DFT results

At the r2SCAN level, an O atom (neighbours In at 2.07 Å (which has 5 O), In at 2.08 Å (4 O), In at 2.19 Å (6 O); 2.3 Å from the defect) at an O vacancy holding one H (charge +1; as H on metal; the missing O was bonded to 2 In and 1 Ga; nearest metals Ga at 1.8 Å, In at 2.2 Å, In at 2.4 Å, Ga at 3.4 Å and Zn at 3.5 Å) in amorphous In-Ga-Zn oxide (In:Ga:Zn = 3:1:2) (remark: not checked against measurements; a learned potential made the glass; without the cell's charged background, about 0.2 eV higher per unit of positive charge; with the core hole its sign may differ) shows an initial-state contribution to the O 1s binding energy shift from the average over O atoms in the defect-free film of -0.01 eV and a defect-induced initial-state shift in the O 1s binding energy of the same atom of 0.49 eV.
According to r²SCAN with HSE06 band edges, Cu on Ge's site in diamond-cubic Ge (Fd-3m) (in the growth that favours it most, with chemical potentials relative to the elements of 0 eV for Cu and 0 eV for Ge) (remark: an unsure finite-size correction; not checked against measurements) has a defect formation energy at the valence band maximum (q = -1) of 1.96 eV, a defect formation energy at the valence band maximum (q = -2) of 2.23 eV, a defect formation energy at the valence band maximum (q = -3) of 2.98 eV and a defect formation enthalpy with the Fermi energy at midgap of 1.47 eV.
According to PBEsol, the band of the symmetric C-H stretch of CH3 bonded to Si (one mode per cell) at the reacting site after the step SiH3CH3(g) → SiH2CH3* + H* (at two bonded surface atoms (bare Si and bare Si)) on otherwise hydrogen-terminated Si(110) surface (1.3 nm² per periodic cell) (remark: the product may have lower forms) has a harmonic normal-mode frequency of 2954 1/cm.
According to ωB97M-V//ωB97X-D3(BJ), the complex of SnHCl3 with AlH2Cl formed when SnCl4 and AlH3 exchange ligands in the gas phase (singlet spin state) (remark: not checked against measurements) has an enthalpy at 298 K with respect to the infinitely separated reactants of -141.6 kJ mol⁻¹.
At the ωB97M(2) with measured sublimation enthalpies level, the heterogeneous reaction Rh(CH2CHCH2)(CO)2(gas) + 4 O2(gas) → Rh(solid) + 5 CO2(gas) + 5/2 H2(gas) (remark: the same calculation in ωB97M-V missed its lab check) shows a ΔrH(298 K) of -17.84 eV.
At the transition-state theory on r²SCAN+rVV10 level, the reaction MoF6 → MoF5* + F* at a full inhibitor layer of aniline (bound by aniline → C6H6N* + ½ H2; 4.5 per nm²), less one molecule per cell, on bare TiN(100) (1.78 nm² cell, gas at 10 Pa) (remark: not checked against measurements; from a constrained structure, not a true saddle; the rate leaves out the wait in a deeper state, so may be far too fast; the top may be a constrained point on the way into the layer; with estimated vibrations) shows a lg(k_rev/s⁻¹), T = 400 °C of -21.6 and a lg of the reactive collision probability at the surface at 400 °C of 0.0.
At the r²SCAN-D4//ωB97X-D3(BJ) level, gaseous CuCp(CO) (name: carbonyl(cyclopentadienyl)copper) (remark: not checked against measurements; the ion is at best metastable) shows an adiabatic electron affinity of -0.13 eV and a vertical detachment energy of the anion of 0.86 eV.
According to LAK on r²SCAN geometries, an O atom (bonded to 3 In and 1 Zn; 4.00 Å from the defect) at interstitial H (charge -1; as a hydroxyl; nearest metals In at 2.6 Å, In at 2.6 Å, Ga at 2.7 Å, Ga at 2.8 Å and In at 2.8 Å) in low-density non-crystalline InGaZnO4 (mass density 5.24 g/cm³) (remark: such values missed their lab check; a learned potential made the glass; metals trap two of the electrons, and in HSE06 such forms are almost never as stable as charge +1) has a ¹⁷O quadrupolar coupling constant C_Q of -2.38 MHz.
According to LAK with a full core hole on r²SCAN geometries, an O atom (neighbours Ga at 1.99 Å (which has 5 O), In at 2.11 Å (6 O), In at 2.15 Å (6 O), In at 2.24 Å (6 O)) in amorphous multicomponent oxide with In, Ga and Zn cations in a mole ratio of 3:1:1 (non-defective cell, melt-quench realization 4, spectrum broadened by 1 eV, photon energies calibrated using the experimental ZnO peak) (remark: such values missed their lab check; a learned potential made the glass) has a leading-edge position of the O K-edge XAS at σ_abs = 0.25 Mb of 532.46 eV, a normalized first moment of the O K-edge XAS spectrum over 528–548 eV of 538.46 eV, an O K-edge NEXAFS peak position (1st of 2) of 534.5 eV and an absorption peak position E_peak at the O K edge (peak 2 of 2) of 538.7 eV.
At the ωB97M-V//ωB97X-D3(BJ) level, the gas-phase dissociative ionization e⁻ + Ga(OEt)2 → Ga(OEt) + OEt⁺ (rearranged) + 2 e⁻ (remark: not checked against measurements) shows a thermochemical threshold Eth(0 K) of 7.66 eV.
At the r2SCAN level, S_Si in C54 titanium disilicide (No. 70) (remark: not checked against measurements) shows a lowest eigenvalue of the elastic dipole tensor (positive for lattice expansion) of -2.9 eV, a second-largest principal component of the elastic dipole tensor (positive if the defect expands the lattice) of 0.0 eV and a largest principal value of the elastic dipole tensor (positive for lattice expansion) of 0.8 eV.
At the optB88-vdW//rev-vdW-DF2 level, the transfer of the acetylacetonate ligand from adsorbed Al(CH3CH(CH2)CH3)2(acac) to the Al/Co-terminated CoAl(110) surface to leave adsorbed Al(CH3CH(CH2)CH3)2 (acac: acetylacetonate) (remark: the same calculation in rev-vdW-DF2 missed its lab check; the program warned about an electronic state; DFT didn't follow the whole path) shows a barrier height from the adsorbed reactant to the transition state of 0.94 eV and an Ea,app (from the gas-phase reactant) of -1.14 eV.